First-principles data

- Pt6Ni5Al (C2/m), (100) surface, 12.9 Å film: HSE (remark: doubtful: it includes the strain energy of another functional's geometry) surface energy σ 1.5 J m-2
- FeZn2 (Cmcm), (001) surface, 4.2 Å film: HSE (remark: doubtful: it includes the strain energy of another functional's geometry) surface energy σ 1.1 J m-2
- HfPt₈ (100) (I4/mmm), 4.2 Å thick film: HSE (remark: doubtful: it includes the strain energy of another functional's geometry) surface energy σ 2.3 J m-2
- YAu₂In (101̄0) (P6₃/mmc), 12.2 Å thick film: HSE (remark: doubtful: it includes the strain energy of another functional's geometry) surface energy σ 1.3 J m-2